Within r2SCAN ΔSCF on r2SCAN+rVV10 geometries, a surface Al atom (bonded to 6 Ni and 4 Al, and to Cl of the adsorbate; 0.1 Å above the adsorbate-free surface's top heavy atom; one of 2 alike) beside reacted SiCl4 (split into Cl3Si (on Al and Ni) and Cl (on Al and Ni)) on bare (110) face of NiAl (coverage 1.08 × 10¹⁴ cm⁻²) (remark: its lab check passed, but had no case like this; its calibration, in a metal, may not carry over; other products may be lower) is found to have an Al 2p3/2 core-electron binding energy (CEBE) from E_F on a scale anchored to one measured line of 72.82 eV. the gas-phase dissociative electron attachment e⁻ + BMe2(NMe2) → BMe2⁻ + NMe2 was studied in B2GP-PLYP-D3(BJ)//ωB97X-D3(BJ) (remark: not checked against measurements), where its 0 K thermochemical threshold energy equals 5.27 eV.